N interstitial solute at the (011) TB in MnP-type NiSi, one solute atom per 0.66 nm²
functional: r2SCAN
remark: not checked against measurements
segregation energy of the most favorable segregation site, with respect to an interstitial site in bulk NiSi (negative for binding): -0.25 eV